DFT results

DFT (PBE) run on Ge2SbAuTe5 [P3m1], +1% biaxial strain in the (0001) plane finished: near-Fermi-level density of states (DOS, window half-width ≈ 0.2 eV) = 0.665 states/eV per atom, ΔE vs. the undeformed cell = 0.895 meV/atom, average in-plane stress (tensile positive) = 0.479 GPa
DFT (PBE) run on PbSiCSn [Pmm2], on the lattice of GeSiCSn (remark: doubtful) finished: near-Fermi-level density of states (DOS, window half-width ≈ 0.2 eV) = 0.269 states/eV per atom, avg. Fermi velocity v_F = 8.273 10⁵ m/s